crystal & symmetry & case & functional & theoretical band-gap energy [eV] \\
\hline
Al$_{2}$As$_{3}$Ga & I$\bar{4}$m2, no. 119 & -2% uniaxial deformation along [001] & PBEsol+SOC & 1.07 \\